Simulation summary

Formula	Symmetry	System	Functional	Remark	Result
Sc2Ni6Si	-	(0001) film, about 11 Å thick (on the ordered crystal's own axes), with Pt for the outermost Ni	HISS	-	electronic DOS in a window of about ±0.2 eV centered on the Fermi energy 0.339 states/eV per atom
tetragonal Cu1 Sc5 Zn4(101)	P4/mmm, No. 123	t$_{film}$ = 9.6 Å	HSE06	-	electronic DOS in a window of about ±0.2 eV centered on the Fermi energy 0.604 states/eV per atom
D019 Ti$_{3}$Sn	-	Pb replacing Sn (PbSn), 1 of 6 replaced	SCAN	-	electronic DOS in a window of about ±0.4 eV centered on the Fermi energy 1.137 states/eV per atom
trigonal In1 N6 Sc4 Y1	P3m1, No. 156	neutral N vacancy defect (VN) (site 1 of 6), supercell size: 36 atoms, reference: pure elements	HSE06	doubtful: it includes the strain energy of another functional's geometry	defect formation enthalpy ΔH$_{f}$ 3.7 eV
hexagonal As2 Cu1 Ni1 Sr2	P$\bar{6}$m2, No. 187	neutral Cu vacancy defect (VCu), supercell size: 24 atoms	PBEsol+DMFT	-	largest screened d-shell local moment in the paramagnetic phase 0.244 Bohr magnetons; largest instantaneous d-electron local moment 0.952 Bohr magnetons
rhombohedral C7 Nb2 Ta5	R$\bar{3}$m, No. 166	-	PBEsol	-	electronic DOS in a window of about ±0.4 eV centered on the Fermi energy 0.320 states/eV per atom
orthorhombic Br3 Cu1 K2	Pnma, No. 62	Se replacing Br (SeBr) (site 1 of 3), 1 of 24 replaced	LDA	-	total spin magnetic moment of the cell 1 Bohr magnetons; highest spin magnetic moment among all atomic sites 0.473 Bohr magnetons
trigonal F6 Mg1 Zn2	P$\bar{3}$1m, No. 162	-	r2SCAN+D4	-	volume per atom 11 Å^3/atom